Within HSE06 ΔSCF on r²SCAN+rVV10 geometries, a Cl atom (in Cl3H2HfO3Si; bonded to Si; one of 3 alike) of the adsorbed product of the step Hf-O-H* + SiCl4 → Hf-O-SiCl3* + HCl (earlier: HfCl4 binds at O-H and loses Cl as HCl, then H2O replaces the grafted group's Cl with OH, releasing HCl (three times)) on α-cristobalite SiO2(101) slab with single (Q3) silanols at a coverage of 4.9 nm⁻² (adsorption density 0.61 nm⁻²) (remark: not checked against measurements; the product may have lower forms) is found to have an E_B(Cl 2p3/2) − E_B(Cl 2p3/2, Cl bonded to Si in SiCl4 gas) of -1.05 eV.

A Cl atom (bonded to Si; one of 2 alike) of intact adsorbed SiCl2 on bare (110) face of RuAl (adsorption density 1.00 nm⁻²) was studied in RPBE ΔSCF on r²SCAN+rVV10 geometries (remark: not checked against measurements; at best metastable, as a reacted form is lower), where its Cl 2p3/2 binding energy plus the adsorbate-free surface's work function minus the 2p3/2 binding energy of Cl bonded to Si in gaseous SiCl2 equals -3.02 eV.